Relaxed structures from a DFT study of Co(Me-amd)2 adsorbed on Co/Si-terminated CoSi(100) precovered with 3.8 I per nm²

They can include metastable forms and reference structures, such as a clean host or a free molecule. Learned potentials proposed many of the starting structures, and made any amorphous part.

A slab (C8Co65H18I6N4Si64), relaxed in rev-vdW-DF2 with the first 64 atoms held:
165
Lattice="12.4992 0 0 0 12.4992 0 0 0 25" pbc="T T F"
Co 0 2.219 6
Co 6.25 2.219 6
Co 3.125 5.344 6
Co 9.374 5.344 6
Co 0 8.469 6
Co 6.25 8.469 6
Co 3.125 11.594 6
Co 9.374 11.594 6
Si 0.983 0 6.055
Si 7.232 0 6.055
Si 4.107 3.125 6.055
Si 10.357 3.125 6.055
Si 0.983 6.25 6.055
Si 7.232 6.25 6.055
Si 4.107 9.374 6.055
Si 10.357 9.374 6.055
Si 4.687 0.58 6.874
Si 10.937 0.58 6.874
Co 2.468 1.562 6.929
Co 8.718 1.562 6.929
Si 1.562 3.704 6.874
Si 7.812 3.704 6.874
Co 5.593 4.687 6.929
Co 11.842 4.687 6.929
Si 4.687 6.829 6.874
Si 10.937 6.829 6.874
Co 2.468 7.812 6.929
Co 8.718 7.812 6.929
Si 1.562 9.954 6.874
Si 7.812 9.954 6.874
Co 5.593 10.937 6.929
Co 11.842 10.937 6.929
Co 4.687 2.468 8.21
Co 10.937 2.468 8.21
Co 1.562 5.593 8.21
Co 7.812 5.593 8.21
Co 4.687 8.718 8.21
Co 10.937 8.718 8.21
Co 1.562 11.842 8.21
Co 7.812 11.842 8.21
Si 0.58 1.562 8.264
Si 6.829 1.562 8.264
Si 3.704 4.687 8.264
Si 9.954 4.687 8.264
Si 0.58 7.812 8.264
Si 6.829 7.812 8.264
Si 3.704 10.937 8.264
Si 9.954 10.937 8.264
Co 5.344 0 9.139
Co 11.594 0 9.139
Si 3.125 0.983 9.084
Si 9.374 0.983 9.084
Co 2.219 3.125 9.139
Co 8.469 3.125 9.139
Si 0 4.107 9.084
Si 6.25 4.107 9.084
Co 5.344 6.25 9.139
Co 11.594 6.25 9.139
Si 3.125 7.232 9.084
Si 9.374 7.232 9.084
Co 2.219 9.374 9.139
Co 8.469 9.374 9.139
Si 0 10.357 9.084
Si 6.25 10.357 9.084
Co 0.03 2.228 10.42
Co 6.279 2.223 10.419
Co 3.147 5.346 10.431
Co 9.381 5.341 10.428
Co 0.012 8.465 10.419
Co 6.265 8.455 10.427
Co 3.141 11.592 10.418
Co 9.394 11.592 10.421
Si 0.992 0.013 10.471
Si 4.124 3.126 10.479
Si 10.367 3.122 10.475
Si 7.231 6.235 10.508
Si 0.991 6.25 10.476
Si 4.118 9.364 10.474
Si 10.359 9.369 10.477
Si 7.242 12.495 10.478
Si 4.717 0.548 11.299
Si 10.966 0.559 11.31
Co 2.461 1.583 11.328
Co 8.732 1.552 11.325
Si 1.582 3.693 11.33
Si 7.832 3.679 11.331
Co 11.853 4.675 11.323
Si 4.711 6.801 11.332
Si 10.941 6.807 11.313
Co 2.466 7.821 11.32
Co 8.711 7.802 11.344
Si 1.564 9.944 11.303
Si 7.826 9.927 11.316
Co 5.61 10.9 11.323
Co 11.842 10.934 11.314
Co 5.607 4.661 11.386
Co 4.725 2.433 12.561
Co 11.005 2.456 12.572
Co 1.601 5.601 12.591
Co 7.824 5.572 12.645
Co 4.723 8.719 12.596
Co 10.957 8.709 12.584
Co 7.843 11.839 12.585
Co 1.58 11.856 12.571
Si 6.834 1.527 12.835
Si 3.711 4.608 12.805
Si 9.957 4.639 12.788
Si 0.579 7.758 12.816
Si 3.691 10.876 12.77
Si 9.95 10.871 12.8
Si 0.616 1.517 12.886
Si 6.816 7.741 12.851
Si 3.202 0.885 13.396
Si 9.461 0.879 13.431
Si 3.162 7.199 13.423
Si 0.054 10.278 13.441
Co 8.544 2.981 13.514
Si 0.082 4.043 13.456
Co 11.591 6.125 13.496
Si 9.425 7.145 13.494
Co 2.18 9.29 13.52
Co 8.459 9.255 13.547
Si 6.336 10.265 13.491
Co 5.31 12.37 13.471
Co 11.576 12.363 13.53
Si 6.359 3.974 13.613
Co 5.291 6.118 13.569
Co 2.252 3.014 13.655
H 5.42 1.719 15.345
Co 3.87 4.585 15.276
N 5.714 3.775 15.382
N 5.29 6.024 15.503
N 2.549 3.112 15.611
H 4.566 7.989 15.738
H 3.455 1.215 15.917
I 9.214 3.204 15.939
I 10.844 6.533 15.876
I 5.494 11.403 15.878
H 1.387 7.097 15.989
I 8.765 9.612 16.002
I 1.971 9.906 15.961
I 11.444 12.454 16.03
C 5.781 2.473 16.052
N 2.278 5.212 16.149
C 5.629 4.896 16.201
H 1.734 1.288 16.338
H 6.815 2.223 16.327
C 1.735 4.045 16.294
C 5.212 7.277 16.266
H 6.223 7.717 16.326
C 2.683 1.85 16.364
H 12.474 2.866 16.575
C 1.817 6.434 16.753
H 5.146 2.466 16.945
C 0.553 3.642 17.102
H 2.667 6.967 17.198
H 12.388 4.491 17.297
H 4.83 7.128 17.287
H 2.955 2.039 17.419
H 1.063 6.255 17.533
C 6.059 4.912 17.637
H 6.862 5.656 17.76
H 6.456 3.939 17.94
H 0.872 3.21 18.066
H 5.235 5.189 18.31

A slab (C8Co65H18I6N4Si64), relaxed in rev-vdW-DF2 with the first 64 atoms held:
165
Lattice="12.4992 0 0 0 12.4992 0 0 0 25" pbc="T T F"
Co 0 2.219 6
Co 6.25 2.219 6
Co 3.125 5.344 6
Co 9.374 5.344 6
Co 0 8.469 6
Co 6.25 8.469 6
Co 3.125 11.594 6
Co 9.374 11.594 6
Si 0.983 0 6.055
Si 7.232 0 6.055
Si 4.107 3.125 6.055
Si 10.357 3.125 6.055
Si 0.983 6.25 6.055
Si 7.232 6.25 6.055
Si 4.107 9.374 6.055
Si 10.357 9.374 6.055
Si 4.687 0.58 6.874
Si 10.937 0.58 6.874
Co 2.468 1.562 6.929
Co 8.718 1.562 6.929
Si 1.562 3.704 6.874
Si 7.812 3.704 6.874
Co 5.593 4.687 6.929
Co 11.842 4.687 6.929
Si 4.687 6.829 6.874
Si 10.937 6.829 6.874
Co 2.468 7.812 6.929
Co 8.718 7.812 6.929
Si 1.562 9.954 6.874
Si 7.812 9.954 6.874
Co 5.593 10.937 6.929
Co 11.842 10.937 6.929
Co 4.687 2.468 8.21
Co 10.937 2.468 8.21
Co 1.562 5.593 8.21
Co 7.812 5.593 8.21
Co 4.687 8.718 8.21
Co 10.937 8.718 8.21
Co 1.562 11.842 8.21
Co 7.812 11.842 8.21
Si 0.58 1.562 8.264
Si 6.829 1.562 8.264
Si 3.704 4.687 8.264
Si 9.954 4.687 8.264
Si 0.58 7.812 8.264
Si 6.829 7.812 8.264
Si 3.704 10.937 8.264
Si 9.954 10.937 8.264
Co 5.344 0 9.139
Co 11.594 0 9.139
Si 3.125 0.983 9.084
Si 9.374 0.983 9.084
Co 2.219 3.125 9.139
Co 8.469 3.125 9.139
Si 0 4.107 9.084
Si 6.25 4.107 9.084
Co 5.344 6.25 9.139
Co 11.594 6.25 9.139
Si 3.125 7.232 9.084
Si 9.374 7.232 9.084
Co 2.219 9.374 9.139
Co 8.469 9.374 9.139
Si 0 10.357 9.084
Si 6.25 10.357 9.084
Co 0.021 2.214 10.418
Co 6.276 2.205 10.432
Co 3.142 5.331 10.416
Co 9.389 5.347 10.421
Co 0.013 8.471 10.42
Co 6.268 8.474 10.427
Co 3.152 11.592 10.431
Co 9.381 11.595 10.438
Si 4.126 3.112 10.476
Si 10.365 3.123 10.471
Si 0.991 6.247 10.465
Si 7.237 6.25 10.481
Si 4.109 9.373 10.474
Si 10.364 9.381 10.48
Si 0.994 12.494 10.475
Si 7.239 12.493 10.508
Si 4.723 0.561 11.325
Si 10.951 0.564 11.318
Co 2.489 1.553 11.32
Si 1.579 3.681 11.303
Si 7.83 3.679 11.317
Co 5.613 4.655 11.329
Co 11.847 4.686 11.309
Si 4.702 6.786 11.311
Si 10.948 6.819 11.31
Co 2.464 7.799 11.316
Co 8.716 7.82 11.338
Si 1.574 9.93 11.321
Si 7.84 9.944 11.328
Co 11.844 10.941 11.331
Co 8.727 1.556 11.352
Co 5.597 10.934 11.359
Co 4.741 2.466 12.6
Co 10.977 2.477 12.577
Co 1.588 5.585 12.571
Co 7.842 5.582 12.588
Co 4.677 8.678 12.57
Co 10.967 8.73 12.598
Co 1.592 11.836 12.583
Co 7.841 11.831 12.661
Si 0.587 1.512 12.789
Si 3.69 4.613 12.777
Si 9.958 4.642 12.788
Si 0.567 7.743 12.786
Si 3.694 10.87 12.839
Si 9.968 10.889 12.827
Si 6.854 1.522 12.864
Si 6.825 7.712 12.853
Si 3.207 0.896 13.424
Si 0.077 4.025 13.429
Si 3.18 7.129 13.445
Si 9.447 7.151 13.441
Si 6.24 10.12 13.387
Si 9.458 0.902 13.475
Co 2.204 2.99 13.518
Si 6.344 4.019 13.505
Co 5.297 6.109 13.497
Co 11.585 6.114 13.518
Co 2.183 9.224 13.519
Si 0.057 10.29 13.485
Co 11.602 12.407 13.542
Co 8.492 3.016 13.554
Co 8.468 9.235 13.578
Co 5.372 12.41 13.613
Co 6.903 10.965 15.249
N 8.389 9.631 15.497
H 10.116 10.825 15.631
N 5.475 12.266 15.555
H 3.723 11.085 15.673
I 5.394 5.228 15.901
I 1.381 9.316 15.938
I 12.052 0.395 15.969
I 2.132 3.142 16.007
I 8.989 3.474 15.96
I 11.637 6.158 16.01
H 10.384 9.116 16.049
C 9.675 9.957 16.132
H 3.509 0.268 16.219
H 4.366 8.822 16.172
C 4.202 11.908 16.215
H 8.193 6.798 16.331
C 7.538 8.838 16.293
N 6.37 9.402 16.286
C 6.289 0.53 16.447
N 7.443 12.466 16.535
H 4.919 2.154 16.647
C 5.178 8.879 16.913
H 9.423 0.443 17.047
C 8.013 7.634 17.028
C 5.738 1.683 17.208
H 9.537 10.207 17.197
H 5.342 7.871 17.318
H 4.371 11.599 17.26
H 6.517 2.434 17.392
C 8.439 0.322 17.522
H 8.972 7.846 17.523
H 4.85 9.545 17.724
H 7.289 7.298 17.777
H 8.189 1.242 18.068
H 5.331 1.353 18.18
H 8.518 11.991 18.245

A slab (C8Co65H18I6N4Si64, net moment 1.6 μB), relaxed in rev-vdW-DF2 with the first 64 atoms held:
165
Lattice="12.4992 0 0 0 12.4992 0 0 0 25" pbc="T T F"
Co 0 2.219 6
Co 6.25 2.219 6
Co 3.125 5.344 6
Co 9.374 5.344 6
Co 0 8.469 6
Co 6.25 8.469 6
Co 3.125 11.594 6
Co 9.374 11.594 6
Si 0.983 0 6.055
Si 7.232 0 6.055
Si 4.107 3.125 6.055
Si 10.357 3.125 6.055
Si 0.983 6.25 6.055
Si 7.232 6.25 6.055
Si 4.107 9.374 6.055
Si 10.357 9.374 6.055
Si 4.687 0.58 6.874
Si 10.937 0.58 6.874
Co 2.468 1.562 6.929
Co 8.718 1.562 6.929
Si 1.562 3.704 6.874
Si 7.812 3.704 6.874
Co 5.593 4.687 6.929
Co 11.842 4.687 6.929
Si 4.687 6.829 6.874
Si 10.937 6.829 6.874
Co 2.468 7.812 6.929
Co 8.718 7.812 6.929
Si 1.562 9.954 6.874
Si 7.812 9.954 6.874
Co 5.593 10.937 6.929
Co 11.842 10.937 6.929
Co 4.687 2.468 8.21
Co 10.937 2.468 8.21
Co 1.562 5.593 8.21
Co 7.812 5.593 8.21
Co 4.687 8.718 8.21
Co 10.937 8.718 8.21
Co 1.562 11.842 8.21
Co 7.812 11.842 8.21
Si 0.58 1.562 8.264
Si 6.829 1.562 8.264
Si 3.704 4.687 8.264
Si 9.954 4.687 8.264
Si 0.58 7.812 8.264
Si 6.829 7.812 8.264
Si 3.704 10.937 8.264
Si 9.954 10.937 8.264
Co 5.344 0 9.139
Co 11.594 0 9.139
Si 3.125 0.983 9.084
Si 9.374 0.983 9.084
Co 2.219 3.125 9.139
Co 8.469 3.125 9.139
Si 0 4.107 9.084
Si 6.25 4.107 9.084
Co 5.344 6.25 9.139
Co 11.594 6.25 9.139
Si 3.125 7.232 9.084
Si 9.374 7.232 9.084
Co 2.219 9.374 9.139
Co 8.469 9.374 9.139
Si 0 10.357 9.084
Si 6.25 10.357 9.084
Co 0.02 2.209 10.42
Co 6.259 2.211 10.422
Co 3.145 5.349 10.408
Co 9.392 5.335 10.414
Co 0.015 8.486 10.426
Co 6.267 8.474 10.411
Co 3.134 11.599 10.427
Co 9.401 11.596 10.426
Si 4.11 3.1 10.494
Si 10.366 3.117 10.473
Si 7.24 6.239 10.466
Si 0.988 6.258 10.47
Si 4.111 9.384 10.48
Si 10.36 9.379 10.496
Si 0.985 12.488 10.508
Si 7.237 12.494 10.482
Si 4.69 0.549 11.347
Si 10.964 0.557 11.329
Co 8.726 1.555 11.318
Si 1.576 3.699 11.282
Si 7.821 3.674 11.317
Co 5.61 4.653 11.309
Co 11.855 4.666 11.31
Si 4.712 6.817 11.295
Si 10.948 6.795 11.313
Co 2.477 7.8 11.334
Co 8.723 7.773 11.322
Si 1.577 9.934 11.335
Si 7.838 9.927 11.319
Co 5.616 10.918 11.324
Co 2.492 1.524 11.363
Co 11.837 10.919 11.432
Co 4.713 2.467 12.616
Co 10.98 2.481 12.58
Co 1.606 5.636 12.564
Co 7.843 5.584 12.559
Co 4.723 8.748 12.572
Co 10.944 8.685 12.58
Co 1.624 11.84 12.62
Co 7.858 11.858 12.588
Si 6.813 1.512 12.808
Si 0.602 1.56 12.796
Si 9.935 4.624 12.79
Si 3.713 4.674 12.757
Si 0.565 7.762 12.809
Si 6.813 7.763 12.762
Si 3.715 10.917 12.839
Si 9.947 10.885 12.849
Si 9.447 0.928 13.428
Co 2.202 3.112 13.382
Co 5.357 6.133 13.423
Co 8.45 2.991 13.533
Si 6.333 4.031 13.497
Si 0.104 4.058 13.455
Co 11.57 6.117 13.483
Si 3.262 7.142 13.466
Si 9.46 7.126 13.513
Co 2.23 9.304 13.497
Co 8.437 9.254 13.466
Si 6.359 10.278 13.49
Co 5.359 12.369 13.483
Si 0.046 10.128 13.598
Co 11.573 12.473 13.625
Si 3.224 0.923 13.719
Co 1.212 11.652 14.952
H 2.029 3.273 15.123
N 12.022 10.345 15.335
N 12.175 0.145 15.429
N 2.886 1.322 15.507
H 3.845 3.249 15.513
C 11.277 11.578 15.466
C 2.878 2.768 15.708
I 2.759 8.145 15.831
I 8.368 8.078 15.835
H 0.245 2.098 15.9
I 11.905 5.342 15.928
I 5.54 5.387 15.878
H 9.286 10.895 15.912
I 5.88 11.661 15.927
I 8.553 2.901 16.047
H 12.431 8.428 16.065
H 9.574 0.11 16.291
C 12.072 1.32 16.28
H 11.05 1.728 16.291
C 11.844 9.309 16.348
C 10.03 11.61 16.292
H 10.789 9.005 16.415
N 2.273 11.868 16.55
C 2.867 0.538 16.626
H 2.553 3.043 16.723
H 12.367 1.052 17.311
H 12.174 9.656 17.342
H 10.253 11.337 17.339
H 1.678 10.127 17.539
H 4.188 1.857 17.713
C 2.283 11.016 17.731
C 3.451 1.069 17.909
H 3.307 10.68 17.974
H 3.953 0.263 18.457
H 2.663 1.474 18.567
H 1.865 11.539 18.609

A slab (C8Co65H18I6N4Si64, net moment 1.4 μB), relaxed in rev-vdW-DF2 with the first 64 atoms held:
165
Lattice="12.4992 0 0 0 12.4992 0 0 0 25" pbc="T T F"
Co 0 2.219 6
Co 6.25 2.219 6
Co 3.125 5.344 6
Co 9.374 5.344 6
Co 0 8.469 6
Co 6.25 8.469 6
Co 3.125 11.594 6
Co 9.374 11.594 6
Si 0.983 0 6.055
Si 7.232 0 6.055
Si 4.107 3.125 6.055
Si 10.357 3.125 6.055
Si 0.983 6.25 6.055
Si 7.232 6.25 6.055
Si 4.107 9.374 6.055
Si 10.357 9.374 6.055
Si 4.687 0.58 6.874
Si 10.937 0.58 6.874
Co 2.468 1.562 6.929
Co 8.718 1.562 6.929
Si 1.562 3.704 6.874
Si 7.812 3.704 6.874
Co 5.593 4.687 6.929
Co 11.842 4.687 6.929
Si 4.687 6.829 6.874
Si 10.937 6.829 6.874
Co 2.468 7.812 6.929
Co 8.718 7.812 6.929
Si 1.562 9.954 6.874
Si 7.812 9.954 6.874
Co 5.593 10.937 6.929
Co 11.842 10.937 6.929
Co 4.687 2.468 8.21
Co 10.937 2.468 8.21
Co 1.562 5.593 8.21
Co 7.812 5.593 8.21
Co 4.687 8.718 8.21
Co 10.937 8.718 8.21
Co 1.562 11.842 8.21
Co 7.812 11.842 8.21
Si 0.58 1.562 8.264
Si 6.829 1.562 8.264
Si 3.704 4.687 8.264
Si 9.954 4.687 8.264
Si 0.58 7.812 8.264
Si 6.829 7.812 8.264
Si 3.704 10.937 8.264
Si 9.954 10.937 8.264
Co 5.344 0 9.139
Co 11.594 0 9.139
Si 3.125 0.983 9.084
Si 9.374 0.983 9.084
Co 2.219 3.125 9.139
Co 8.469 3.125 9.139
Si 0 4.107 9.084
Si 6.25 4.107 9.084
Co 5.344 6.25 9.139
Co 11.594 6.25 9.139
Si 3.125 7.232 9.084
Si 9.374 7.232 9.084
Co 2.219 9.374 9.139
Co 8.469 9.374 9.139
Si 0 10.357 9.084
Si 6.25 10.357 9.084
Co 0.007 2.204 10.427
Co 6.272 2.215 10.421
Co 3.146 5.346 10.417
Co 9.391 5.34 10.416
Co 0.029 8.466 10.415
Co 6.265 8.481 10.426
Co 3.142 11.593 10.425
Co 9.387 11.592 10.437
Si 4.117 3.127 10.463
Si 10.362 3.105 10.489
Si 0.995 6.245 10.467
Si 7.24 6.261 10.473
Si 4.117 9.38 10.489
Si 10.373 9.364 10.463
Si 0.989 12.497 10.486
Si 7.232 12.494 10.505
Si 4.691 0.564 11.312
Co 2.46 1.565 11.325
Si 1.571 3.681 11.306
Si 7.827 3.689 11.304
Co 5.603 4.688 11.305
Co 11.85 4.662 11.316
Si 4.715 6.819 11.317
Si 10.957 6.793 11.306
Co 2.483 7.798 11.321
Co 8.723 7.819 11.325
Si 1.584 9.925 11.324
Si 7.808 9.93 11.317
Co 11.857 10.938 11.338
Si 10.943 0.546 11.357
Co 8.733 1.546 11.367
Co 5.582 10.929 11.375
Co 10.965 2.436 12.621
Co 4.721 2.497 12.561
Co 1.598 5.584 12.571
Co 7.844 5.612 12.569
Co 4.725 8.72 12.6
Co 10.992 8.69 12.568
Co 1.592 11.823 12.598
Co 7.779 11.764 12.619
Si 10.01 10.832 12.71
Si 0.574 1.476 12.847
Si 6.835 1.512 12.803
Si 3.712 4.647 12.798
Si 9.945 4.632 12.786
Si 0.577 7.72 12.793
Si 6.845 7.799 12.86
Si 3.71 10.869 12.865
Si 3.185 0.94 13.434
Si 0.07 4.004 13.444
Si 6.327 4.036 13.432
Si 3.224 7.139 13.446
Si 9.446 7.151 13.425
Co 2.204 3.033 13.533
Co 8.439 3.051 13.52
Co 5.351 6.112 13.513
Co 11.578 6.086 13.514
Co 2.197 9.208 13.521
Co 8.516 9.279 13.535
Si 0.078 10.239 13.491
Co 5.293 12.458 13.503
Si 9.387 0.973 13.577
Si 6.295 10.278 13.663
Co 11.62 12.322 13.698
Co 9.232 11.523 14.654
H 1.557 12.315 15.317
H 10.566 9.115 15.543
N 8.52 9.59 15.463
N 6.207 9.852 15.466
H 4.144 10.16 15.504
N 11.995 0.059 15.592
I 5.224 0.725 15.929
I 2.478 3.657 15.94
I 1.342 9.195 15.946
C 0.871 0.264 16.043
I 8.692 3.294 15.991
I 11.649 5.755 15.99
I 5.551 5.909 16.015
H 1.115 1.334 16.128
C 7.329 9.567 16.124
C 9.691 9.064 16.199
C 4.925 9.771 16.162
N 9.818 12.193 16.283
H 4.686 8.72 16.395
C 11.064 0.113 16.545
H 9.538 8.008 16.479
H 7.812 12.037 16.861
H 1.063 12.28 17.012
H 9.917 9.66 17.096
H 4.918 10.373 17.08
C 8.78 12.308 17.302
C 7.227 9.217 17.58
H 8.668 0.844 17.662
H 6.623 8.302 17.686
C 11.419 0.614 17.924
H 12.148 1.432 17.864
H 8.198 9.045 18.045
H 6.706 10.017 18.127
H 8.98 11.645 18.163
H 10.537 0.981 18.455
H 11.868 12.307 18.528

A slab (C8Co65H18I6N4Si64, net moment 1.5 μB), relaxed in rev-vdW-DF2 with the first 64 atoms held:
165
Lattice="12.4992 0 0 0 12.4992 0 0 0 27.5" pbc="T T F"
Co 0 2.219 6
Co 6.25 2.219 6
Co 3.125 5.344 6
Co 9.374 5.344 6
Co 0 8.469 6
Co 6.25 8.469 6
Co 3.125 11.594 6
Co 9.374 11.594 6
Si 0.983 0 6.055
Si 7.232 0 6.055
Si 4.107 3.125 6.055
Si 10.357 3.125 6.055
Si 0.983 6.25 6.055
Si 7.232 6.25 6.055
Si 4.107 9.374 6.055
Si 10.357 9.374 6.055
Si 4.687 0.58 6.874
Si 10.937 0.58 6.874
Co 2.468 1.562 6.929
Co 8.718 1.562 6.929
Si 1.562 3.704 6.874
Si 7.812 3.704 6.874
Co 5.593 4.687 6.929
Co 11.842 4.687 6.929
Si 4.687 6.829 6.874
Si 10.937 6.829 6.874
Co 2.468 7.812 6.929
Co 8.718 7.812 6.929
Si 1.562 9.954 6.874
Si 7.812 9.954 6.874
Co 5.593 10.937 6.929
Co 11.842 10.937 6.929
Co 4.687 2.468 8.21
Co 10.937 2.468 8.21
Co 1.562 5.593 8.21
Co 7.812 5.593 8.21
Co 4.687 8.718 8.21
Co 10.937 8.718 8.21
Co 1.562 11.842 8.21
Co 7.812 11.842 8.21
Si 0.58 1.562 8.264
Si 6.829 1.562 8.264
Si 3.704 4.687 8.264
Si 9.954 4.687 8.264
Si 0.58 7.812 8.264
Si 6.829 7.812 8.264
Si 3.704 10.937 8.264
Si 9.954 10.937 8.264
Co 5.344 0 9.138
Co 11.594 0 9.138
Si 3.125 0.983 9.084
Si 9.374 0.983 9.084
Co 2.219 3.125 9.138
Co 8.469 3.125 9.138
Si 0 4.107 9.084
Si 6.25 4.107 9.084
Co 5.344 6.25 9.138
Co 11.594 6.25 9.138
Si 3.125 7.232 9.084
Si 9.374 7.232 9.084
Co 2.219 9.374 9.138
Co 8.469 9.374 9.138
Si 0 10.357 9.084
Si 6.25 10.357 9.084
Co 0.019 2.221 10.424
Co 6.268 2.215 10.416
Co 3.138 5.341 10.411
Co 9.39 5.343 10.422
Co 0.007 8.473 10.425
Co 6.264 8.463 10.426
Co 3.145 11.591 10.425
Co 9.386 11.596 10.428
Si 4.115 3.113 10.48
Si 10.369 3.13 10.475
Si 0.984 6.246 10.479
Si 7.235 6.25 10.482
Si 4.108 9.365 10.486
Si 10.361 9.376 10.496
Si 0.993 12.491 10.482
Si 7.237 12.49 10.496
Si 4.701 0.551 11.307
Si 10.955 0.565 11.321
Co 2.499 1.533 11.327
Co 8.733 1.546 11.324
Si 1.58 3.683 11.314
Si 7.823 3.679 11.318
Co 5.601 4.66 11.313
Co 11.861 4.675 11.336
Si 4.696 6.796 11.322
Si 10.944 6.822 11.328
Co 2.467 7.792 11.317
Co 8.731 7.794 11.312
Si 1.575 9.929 11.33
Si 7.815 9.94 11.315
Co 5.613 10.897 11.309
Co 11.845 10.936 11.337
Co 4.744 2.47 12.596
Co 10.988 2.493 12.58
Co 1.596 5.607 12.588
Co 7.84 5.596 12.585
Co 4.709 8.699 12.589
Co 10.973 8.761 12.631
Co 1.603 11.841 12.586
Co 7.869 11.861 12.633
Si 0.594 1.52 12.782
Si 6.847 1.523 12.813
Si 3.689 4.632 12.773
Si 9.955 4.644 12.8
Si 0.564 7.761 12.795
Si 9.979 10.908 12.848
Si 6.835 7.753 12.864
Si 3.718 10.872 12.857
Co 8.433 9.314 13.436
Co 5.331 12.421 13.412
Si 3.236 0.893 13.516
Si 9.492 0.937 13.472
Co 2.222 3.002 13.462
Co 8.492 2.999 13.487
Si 0.115 4.04 13.524
Si 6.346 4.03 13.502
Co 5.346 6.095 13.48
Co 11.552 6.163 13.488
Si 3.194 7.149 13.514
Si 9.441 7.19 13.457
Co 2.219 9.234 13.494
Si 0.092 10.307 13.528
Si 6.32 10.289 13.466
Co 11.615 12.407 13.525
I 4.369 6.303 15.839
I 2.626 2.364 15.911
I 7.704 3.364 15.902
I 11.905 5.209 15.894
I 1.398 9.461 15.91
I 11.664 0.473 15.965
H 10.397 8.656 16.238
H 10.217 10.418 16.403
C 10.011 9.457 16.892
N 8.585 9.323 17.106
H 8.919 1.038 17.344
H 8.032 6.08 17.342
H 9.644 6.84 17.348
C 7.992 8.207 17.534
H 5.225 1.65 17.733
C 8.638 6.887 17.782
N 6.697 8.5 17.775
H 10.58 9.432 17.84
H 3.879 10.269 17.757
Co 7.118 10.328 17.773
H 3.693 12.033 17.809
N 7.579 12.121 18.164
C 8.712 0.501 18.284
C 4.169 11.173 18.31
N 5.608 11.281 18.324
H 5.952 6.638 18.444
C 6.301 12.429 18.395
H 9.605 12.409 18.526
C 5.717 1.278 18.648
H 4.847 8.021 18.616
C 5.898 7.711 18.688
H 6.49 2.004 18.928
H 8.716 6.694 18.864
H 8.566 1.248 19.083
H 3.757 11.091 19.332
H 4.954 1.229 19.438
H 6.227 7.843 19.736

A slab (Co64I6Si64), relaxed in rev-vdW-DF2 with the first 64 atoms held:
134
Lattice="12.4992 0 0 0 12.4992 0 0 0 25" pbc="T T F"
Co 0 2.219 6
Co 6.25 2.219 6
Co 3.125 5.344 6
Co 9.374 5.344 6
Co 0 8.469 6
Co 6.25 8.469 6
Co 3.125 11.594 6
Co 9.374 11.594 6
Si 0.983 0 6.055
Si 7.232 0 6.055
Si 4.107 3.125 6.055
Si 10.357 3.125 6.055
Si 0.983 6.25 6.055
Si 7.232 6.25 6.055
Si 4.107 9.374 6.055
Si 10.357 9.374 6.055
Si 4.687 0.58 6.874
Si 10.937 0.58 6.874
Co 2.468 1.562 6.929
Co 8.718 1.562 6.929
Si 1.562 3.704 6.874
Si 7.812 3.704 6.874
Co 5.593 4.687 6.929
Co 11.842 4.687 6.929
Si 4.687 6.829 6.874
Si 10.937 6.829 6.874
Co 2.468 7.812 6.929
Co 8.718 7.812 6.929
Si 1.562 9.954 6.874
Si 7.812 9.954 6.874
Co 5.593 10.937 6.929
Co 11.842 10.937 6.929
Co 4.687 2.468 8.21
Co 10.937 2.468 8.21
Co 1.562 5.593 8.21
Co 7.812 5.593 8.21
Co 4.687 8.718 8.21
Co 10.937 8.718 8.21
Co 1.562 11.842 8.21
Co 7.812 11.842 8.21
Si 0.58 1.562 8.264
Si 6.829 1.562 8.264
Si 3.704 4.687 8.264
Si 9.954 4.687 8.264
Si 0.58 7.812 8.264
Si 6.829 7.812 8.264
Si 3.704 10.937 8.264
Si 9.954 10.937 8.264
Co 5.344 0 9.139
Co 11.594 0 9.139
Si 3.125 0.983 9.084
Si 9.374 0.983 9.084
Co 2.219 3.125 9.139
Co 8.469 3.125 9.139
Si 0 4.107 9.084
Si 6.25 4.107 9.084
Co 5.344 6.25 9.139
Co 11.594 6.25 9.139
Si 3.125 7.232 9.084
Si 9.374 7.232 9.084
Co 2.219 9.374 9.139
Co 8.469 9.374 9.139
Si 0 10.357 9.084
Si 6.25 10.357 9.084
Co 0.017 2.224 10.421
Co 6.267 2.217 10.423
Co 3.14 5.346 10.418
Co 9.385 5.333 10.42
Co 0.011 8.464 10.415
Co 6.263 8.469 10.426
Co 3.141 11.597 10.418
Co 9.39 11.598 10.426
Si 4.117 3.119 10.481
Si 10.365 3.123 10.492
Si 0.986 6.246 10.48
Si 7.233 6.243 10.484
Si 4.11 9.368 10.48
Si 10.36 9.371 10.486
Si 0.992 12.497 10.485
Si 7.238 12.495 10.49
Si 4.695 0.553 11.333
Si 10.953 0.568 11.305
Co 8.743 1.544 11.337
Co 2.486 1.553 11.323
Si 1.571 3.687 11.327
Si 7.819 3.677 11.33
Co 5.605 4.67 11.324
Co 11.854 4.674 11.332
Si 4.693 6.8 11.329
Si 10.935 6.806 11.32
Co 2.467 7.798 11.322
Co 8.725 7.782 11.299
Si 1.563 9.934 11.321
Si 7.822 9.933 11.307
Co 5.604 10.917 11.328
Co 11.855 10.912 11.299
Co 4.733 2.472 12.596
Co 11.011 2.489 12.621
Co 1.602 5.604 12.596
Co 7.846 5.597 12.596
Co 4.702 8.702 12.587
Co 10.973 8.726 12.592
Co 7.858 11.838 12.607
Co 1.61 11.852 12.595
Si 0.618 1.526 12.816
Si 6.833 1.492 12.802
Si 3.708 4.634 12.793
Si 9.951 4.63 12.804
Si 0.577 7.756 12.802
Si 3.709 10.869 12.801
Si 6.832 7.754 12.851
Si 9.986 10.9 12.866
Co 8.456 9.293 13.414
Co 11.6 12.434 13.407
Si 3.215 0.917 13.538
Si 9.498 0.905 13.476
Co 2.247 3.007 13.491
Co 8.474 2.982 13.501
Si 6.335 4.032 13.535
Si 0.105 4.065 13.547
Co 5.347 6.108 13.495
Co 11.583 6.131 13.492
Si 3.195 7.164 13.539
Si 9.435 7.183 13.502
Co 2.212 9.253 13.487
Si 0.07 10.313 13.504
Si 6.341 10.255 13.472
Co 5.352 12.352 13.501
I 4.546 0.202 15.891
I 1.383 3.308 15.882
I 7.668 3.321 15.892
I 4.507 6.462 15.883
I 10.74 6.546 15.866
I 1.384 9.667 15.868
